Simulation summary

bare W(100), one impact of a neutral 15 eV He atom, incident along the normal, on a line that passes 0.42 Å from W at the top and 1.76 Å from W 1.5 Å below the top, slab at 0 K, depths below the host's highest atom, negative above it | r2SCAN molecular dynamics (remark: one trajectory, not a mean) | E_k(slab) after 14.7 fs: 0.92 eV | E_k(slab) after 17.3 fs: 0.93 eV | E_k(slab) after 19.8 fs: 0.92 eV | E_k(slab) after 22.3 fs: 0.90 eV | E_k(slab) after 24.8 fs: 0.87 eV | E_k(slab) after 27.3 fs: 0.83 eV
reaction PHCl₂(g) + e⁻ → PHCl⁺(g) + Cl(g) + 2e⁻ | PBE0-D3(BJ)//ωB97X-D3(BJ) (remark: not checked against measurements) | thermochemical threshold E_th(0 K): 12.51 eV
HfAuGa (P-6m2), r2SCAN structure | DFT (PBEsol) | v_F (Fermi-surface average): 4.51 ×10⁵ m/s
the aqueous cleavage of the Si-Cl bond of Si(SiH3)3-Cl (a cluster model of silicon after a halogen's etch) by F⁻, no further explicit waters, etchant at 1 mol/L, direct path with no adduct | ωB97M-V/SMD//B3LYP-D4 (remark: this method missed its lab check; with so few waters the separated reactants lie too high, so the etchant seems too reactive) | relative electronic energy of the pre-reactive complex (separated reactants set to zero): -3.0 kJ mol⁻¹ | electronic energy of the exit-channel complex relative to the separated-reactant asymptote: -141.3 kJ mol⁻¹
elementary step SiI₂CH₃* + * → CH₃* + SiI₂* on Si-terminated NbSi₂(101̄2) | harmonic transition-state theory on r2SCAN+rVV10//rev-vdW-DF2 (remark: the same calculation in rev-vdW-DF2 missed its lab check on barriers; the surface itself rearranges) | log10 k_b (s⁻¹ per site, unit coverages) at 300 °C: -0.4
gaseous Ge(OH)3, name: trihydroxogermanium | binary-encounter-Bethe (BEB) theory on Hartree-Fock orbitals with an ωB97M-V threshold (remark: not checked against measurements) | peak value of the total electron ionisation cross-section Q_ion: 7.94 Å² | electron energy at the ionization cross section maximum: 90 eV
Cu₂O(100) surface bearing 5.6 bridging OH groups per nm², representing the native oxide of copper, bis(tert-butylimido)bis(dimethylamido)molybdenum adsorbed, slab cell with a surface area of 1.43 nm² | r2SCAN+rVV10 | shortest adsorbate–surface N–H distance (N of the adsorbate, H of the surface): 1.93 angstrom | Bader net charge of the adsorbate: 0.04 e
5-layer stack of MoS2 in AbA BcB CaC BcB CaC stacking, atomic planes listed from the bottom, A/B/C for anions and a/b/c for cations | rev-vdW-DF2 with spin-orbit coupling (remark: not checked against measurements) | E_CBM at wave vector 0.56 × ΓK w.r.t. the vacuum above the top surface: -4.643 eV | fraction of the CBM state localized on layer 1 from the bottom: 20 % | fraction of the CBM state localized on layer 2 from the bottom: 30 % | fraction of the CBM state localized on layer 3 from the bottom: 23 % | fraction of the CBM state localized on layer 4 from the bottom: 21 % | fraction of the CBM state localized on layer 5 from the bottom: 6 %
unpassivated a-Al₂O₃ slab without adsorbates, reaction Hf(NMe2)4 → Hf(NMe2)3* + NMe2* (Hf(NMe2)4 = tetrakis(dimethylamido)hafnium) at a full inhibitor layer of (dimethylamino)trimethylsilane (bound by SiMe3(NMe2) → SiC4H12N* + CH3*; 0.9 per nm²), slab cell with a surface area of 1.11 nm² | rev-vdW-DF2//r2SCAN+rVV10 (remark: not checked against measurements; one patch of a glass that a learned potential made) | ΔE, separated reactants → adsorbed products: -0.28 eV
carbon (C) (Fd3̄m), carbon recoil atom, primary knock-on atom with 4 bonds to C, given 39.1 eV of kinetic energy along [-1 -0.52 -0.09], 43° from head-on with a bonded neighbor, aimed 0.8 Å wide of the C atom 2.4 Å ahead, one 184-atom simulation at 0 K | r2SCAN molecular dynamics | PKA kinetic energy at t = 2.25 fs: 32.75 eV | PKA kinetic energy at t = 3.17 fs: 28.33 eV | PKA kinetic energy at t = 5.17 fs: 22.29 eV | PKA kinetic energy at t = 7.45 fs: 16.90 eV | PKA kinetic energy at t = 10.75 fs: 6.72 eV | PKA kinetic energy at t = 15.98 fs: 0.36 eV
short-circuited NbN(111)/HfO₂(001)/NbN(111) capacitor with a polar Pca2_1 film and Nb-terminated electrodes, single-domain slab with 8 cation planes, rock-salt-structured NbN strained to match it, abrupt contacts, P = 0 for cubic fluorite | r2SCAN+rVV10 (remark: not checked against measurements) | P_⊥(mid-film)/P_⊥(bulk): 111 %
pristine Mo(110), reaction acetone → C3H5O* + H* (by C-H scission), slab cell with a surface area of 1.12 nm² | rev-vdW-DF2//r2SCAN+rVV10 (remark: r2SCAN+rVV10 missed its lab check on barriers; the adsorbed molecule has a nearly broken bond) | barrier height measured from the adsorbed state: 0.42 eV